Simulation summary

- P1 Rh1 Te1 (P2₁3): PET-OMAD-S (machine-learned potential) ΔEf -0.6 eV atom⁻¹